First-principles data

hexagonal BN, S hopping between interstitial positions, q=-2 | HSE06 (remark: this method missed its lab check) | migration barrier (within the (0 0 1) plane): 1.07 eV
B3 BeSe, Se vacancy diffusion, ion charge: -2, path: the easiest | HSE06 on a learned potential's paths | migration barrier: 2.36 eV
ZnS in F-43m, Ti migration by the interstitial mechanism, zinc-blende, charge +2, unpaired electrons: 2 | HSE06 | migration barrier (in all three dimensions): 1.22 eV
GaN, Hf migration by the interstitial mechanism, wurtzite, charge +4 | RPA+ on r²SCAN's orbitals (remark: In r2SCAN a form with the displaced host atom further from the guest, or the host further rearranged, lies up to 0.2 eV below the lowest compact form; this method missed its lab check) | migration barrier (within the (0 0 1) plane): 1.77 eV
GaAlSb2 in No. 122, Al vacancy diffusion, ion charge: 3, path: the easiest | HSE06 on a learned potential's paths | migration barrier: 1.78 eV
Si, Al migration by the vacancy mechanism, diamond-cubic, on Si's site, paired with a vacancy of Si, charge -1 | r²SCAN (remark: In r2SCAN, at the lowest form, the triplet lies only +0.06 eV from the closed shell before it relaxes, and it has a path only in the smaller cell; this method missed its lab check) | migration barrier (in all three dimensions): 1.56 eV
AlN, Al vacancy diffusion, ion charge: 3, path: the easiest | r²SCAN on a learned potential's paths (remark: The barrier in all three directions came out 0.12 eV below that of the easiest path, which can't be so. The two calculations differ in their size corrections or in the hops that they took to DFT, and both are that unsure) | migration barrier: 2.45 eV
Al2O3, Ru migration by the interstitial mechanism, θ-phase, charge +1, unpaired electrons: 1 | HSE06 (remark: this method missed its lab check) | migration barrier (along [0 1 0]): 0.57 eV
GaP, Na hopping between interstitial positions, q=+1 | HSE06 | migration barrier (in all three dimensions): 1.12 eV
rhombohedral LaAlO3, H hopping between interstitial positions, q=+1 | RPA+ on HSE06's orbitals (remark: this method missed its lab check) | migration barrier (in all three dimensions): 0.21 eV
tetragonal SnO, F hopping between interstitial positions, q=-1 | HSE06 | migration barrier (within the (0 0 1) plane): 0.12 eV
hexagonal perovskite Ba5Ta4O15, O vacancy diffusion, ion charge: -2, path: the easiest | r²SCAN on a learned potential's paths | migration barrier: 1.43 eV
hexagonal La2O3, F hopping between interstitial positions, q=-1 | r²SCAN | migration barrier (within the (0 0 1) plane): 1.23 eV | upper bound on the migration barrier (in all three dimensions): 1.71 eV
TiO2 in I41/amd, Cr migration by the interstitial mechanism, anatase, charge +3, unpaired electrons: 3 | r²SCAN | migration barrier (in all three dimensions): 1.08 eV
diamond-cubic C, vanadium hopping between interstitial positions, q=0, unpaired electrons: 1 | HSE06 | migration barrier (in all three dimensions): 1.85 eV
In3S4 in Fd-3m, S migration by the vacancy mechanism, path: the easiest | r²SCAN on a learned potential's paths | migration barrier: 0.94 eV
wurtzite-derived Zn3MoN4, Zn hopping between interstitial positions, ion charge: 2, path: the easiest | HSE06 on a learned potential's paths | migration barrier: 0.31 eV
zircon-type HfSiO4, Fe hopping between interstitial positions, q=0, unpaired electrons: 2 | RPA+ on HSE06's orbitals (remark: this method missed its lab check) | migration barrier (along [0 0 1]): 0.44 eV
GaAs in F-43m, S migration by the vacancy mechanism, zinc-blende, on As's site, paired with a vacancy of As, charge +2 | HSE06 (remark: The guest and the vacancy have formal charges of one sign, so they may repel, and be kept together only by the definition) | migration barrier (in all three dimensions): 2.33 eV | top of the highest hop in which the guest moves: 1.85 eV
In8As7P in No. 216, In hopping between interstitial positions, ion charge: 3, path: the easiest | HSE06 on a learned potential's paths | migration barrier: 0.93 eV
InP, Al hopping between interstitial positions, q=+3 | RPA+ on r²SCAN's orbitals | migration barrier (in all three dimensions): 1.59 eV
bixbyite Sc2O3, Sc vacancy diffusion, q=-3 | HSE06 (remark: not checked against measurements) | migration barrier (one hop, over the second shortest distance, 3.26 Å): 2.66 eV
Ba2ZrTiO6 in No. 225, Ba vacancy diffusion, ion charge: 2, path: the easiest | r²SCAN on a learned potential's paths | migration barrier: 4.83 eV
orthorhombic Si2N2O, Ni hopping between interstitial positions, q=0 | r²SCAN | migration barrier (along [0 0 1]): 0.66 eV | upper bound on the migration barrier (within the (1 0 0) plane): 2.04 eV